{"compound": "silicon (Si)", "space_group": "Fd3̄m", "system": "Au interstitial at the 30° Shockley partial dislocation, Burgers vector 1/6⟨112⟩, line along ⟨110⟩, glide plane (111), core structure: glide set, with its core atoms paired along the line, one defect per 15.4 Å of line", "method": "HSE06 on r2SCAN geometries", "remark": "not checked against measurements", "equilibrium charge state q at the dislocation core for E_F = E_VBM + E_g/2 [e]": 1, "equilibrium charge state q in the bulk for E_F = E_VBM + E_g/2 [e]": 1, "ε(+1/0) − E_VBM,bulk at the core [eV]": 0.59, "ε(0/-1) − E_VBM,bulk at the core [eV]": 0.88, "Fermi level above the bulk VBM at which the defect in the bulk changes between charge states +1 and -1 [eV]": 0.95}
{"compound": "amorphous In-Ga-Zn oxide (In:Ga:Zn = 2:1:2)", "system": "Zn atom (bonded to 4 O; 1.92 Å from the defect) at an O vacancy (charge +2; the missing O was bonded to 1 In and 3 Zn; nearest metals Zn at 1.9 Å, Zn at 2.4 Å, Zn at 2.4 Å, In at 2.6 Å and Zn at 3.1 Å)", "method": "r²SCAN", "remark": "not checked against measurements; a learned potential made the glass; without the cell's charged background, about 0.2 eV higher per unit of positive charge; with the core hole its sign may differ", "Zn 1s BE shift (initial state only) vs. mean Zn BE of the defect-free film [eV]": 0.15, "change in the atom's initial-state Zn 1s binding energy on introducing the defect [eV]": 0.19}